A Sn_Ga-Li_Ga pair in β-Ga2O3 (space group C2/m) (charge 0, spin 1/2, on the Ga site with 6 O at a mean 2.00 Å and the Ga site with 6 O at a mean 2.00 Å, about C1 symmetry, nucleus: Sn with 6 O at 1.96 to 2.14 Å, part of the defect, 4.79 Å from the atom with the most spin) was studied in DFT-HSE06 (remark: the isotropic part lacks core polarization), where its tin-119 hyperfine tensor eigenvalue with the smallest absolute value equals 1.39 MHz, its A(¹¹⁹Sn) principal value (middle in magnitude) equals 2.09 MHz and its largest-magnitude principal value of the ¹¹⁹Sn hyperfine tensor equals 2.10 MHz.